Computed values

We ran PBEsol+SOC on LaCuO3 (R-3c) and found that its average DOS within approximately ±0.4 eV of the Fermi level is 0.271 states/eV per atom. We ran DFT-LDA on a two-dimensional crystal of monoclinic HfZrPtSe₆ (Cm) (2-layer) and found that its conduction band minimum below the vacuum level is 5.04 eV. We ran DFT (PBEsol) on monoclinic Ba₂Pd₂SeS₃ (Pm) and found that its K_0 is 44 GPa. When selenium-site iodine in trigonal HfTaS₂Se₂ (P3̄m1) (1 out of 8) is calculated with HSE06+D3(BJ), the average DOS within approximately ±0.4 eV of the Fermi level is 0.249 states/eV per atom.